crystal & space group & method & effective mass of electrons [mₑ] \\
\hline
Hf$_4$Sn$_2$SiGeO$_{16}$ & P$\bar{4}$m2, tetragonal & GGA-PBE & 0.50 \\